Zr4Ag (I4/mmm), (101) surface, 9.4 Å film
functional: MEAM (force field)
surface energy σ: 2.19 J m⁻²